{"formula": "ZrSnPtSe6", "sg": "R3, No. 146", "xc": "MS2", "calculated minimum direct energy gap [eV]": 1.105}
{"formula": "ordered HgSe0.5Te0.5", "sg": "P3m1, No. 156", "xc": "PBEsol+U", "volume [Å3/atom]": 31.7}